Computed values

Q: What does r2SCAN+rVV10 give for the reaction C2H5S* → C2H4 + SH* at a full inhibitor layer of ethanethiol (bound by EtSH → C2H5S* + ½ H2; 6.3 per nm²) on clean Ru(0001) (1.57 nm² cell) (remark: the saddle covers only part of the step)?
A: The dTS(H–S) of the bond formed in the reaction is 1.58 angstrom, the S–C separation at the saddle point for the bond that breaks is 3.76 angstrom, the C–H separation at the saddle point for the bond that breaks is 1.42 angstrom and the TS imaginary frequency (lower bound) is 935 1/cm.

Q: What does r2SCAN+rVV10 give for the reaction CH3S* + H* → MeSH at a full inhibitor layer of methanethiol (bound by MeSH + OH* → CH3S* + H2O; 4.5 per nm²) on non-crystalline Al₂O₃ with 7.2 surface OH groups per square nanometer (1.11 nm² cell) (remark: an unconfirmed saddle; one patch of a glass that a learned potential made; the slab has a lower form)?
A: The dTS(H–S) of the bond formed in the reaction is 1.43 angstrom, the O–H separation at the saddle point for the bond that breaks is 1.70 angstrom, the S–Al separation at the saddle point for the bond that breaks is 2.39 angstrom and the TS imaginary frequency (lower bound) is 91 1/cm.